tetragonal SnHgAgCuTe4 in I-4, under biaxial strain of +2.25% in the (001) plane / BEEF-vdW / energy difference ΔE with respect to the unstrained lattice: 6.078 meV atom⁻¹ / average in-plane stress (σ_xx + σ_yy)/2 (tensile > 0): 1.279 GPa